Computed values

the study of adsorption in HSE06+D4 (starting from r2SCAN+rVV10's structures) predicts that a (11-20) slab of GePb2Se2Te in P3m1 has an oxygen adsorption energy E_ads at the HSE06-D4 level of 1.21 eV, a sulfur adsorption energy E_ads at the HSE06-D4 level of 0.01 eV and a difference in adsorption energies ΔE_ads(O) − ΔE_ads(S) from D4-corrected HSE06 of 1.203 eV.